DFT results

Within GGA-PBEsol, Ni4SiPd3 [Pm] (spins ferromagnetic) is found to have a computed bandgap of 0.00 eV.
Within revPBE, SnAlS<sub>2</sub>F [P4/mmm] is found to have a formation enthalpy of -1.18 eV atom⁻¹.
Within EAM (force field), ordered W<sub>0.25</sub>Mo<sub>0.75</sub> [R-3m] (-2.4% uniaxial strain parallel to [1-100]) is found to have a volume of 15.6 Å³/atom.
ordered Sc<sub>0.8</sub>Al<sub>0.2</sub>N [R-3m] (+2.4% uniaxial strain parallel to [0001]) was studied in PET-MAD-S 1.6 (machine-learned potential), where its volume equals 10.8 Å³/atom.
CaZrC<sub>4</sub> [P-1] was studied in r²SCAN, where its density of states at the Fermi level equals 0.236 states/eV per atom.
Within GFN1-xTB (tight binding), ordered WS<sub>1.75</sub>Te<sub>0.25</sub> [Cm] is found to have an electron band mass of 0.84 m0.
Within r²SCAN, Cr<sub>3</sub>Ge [Pm-3m] (-1.5% isotropic strain within the (111) plane) is found to have an avg. Fermi velocity v<sub>F</sub> of 2.729 10⁵ m/s, an E(ε) − E(0) of 7.416 meV atom⁻¹ and an average in-plane stress (tensile positive) of -6.478 GPa.
TiTa<sub>2</sub>NbCo<sub>8</sub> [R3m] was studied in PBE+rVV10L (remark: doubtful: it includes the strain energy of another functional's geometry), where its formation enthalpy equals -0.23 eV atom⁻¹.